Compound & Symmetry & Method & Shear modulus G [GPa] & Elastic modulus [GPa] \\
\hline
AlFS & P42/mmc, No. 131 & PBEsol & 74 & 183 \\
LaCoC2 & Amm2 & r²SCAN & 80 & 204 \\
C3Ga2N6 & R-3c, No. 167 & r²SCAN & 47 & 121 \\
C25Sc6V24 & Cm, No. 8 & r²SCAN & 161 & 389 \\
AlCuMn2O6 & Ibca, No. 73 & r²SCAN+U & 91 & 237 \\
YSc3C3 & R3c & r²SCAN & 57 & 145 \\
Al5CsIr8Pt4Sc9Te2 & P3m1, No. 156 & r²SCAN & 49 & 125 \\
Ba4Mn8O27Sr5Ti & R-3m, No. 166 & r²SCAN & 31 & 86 \\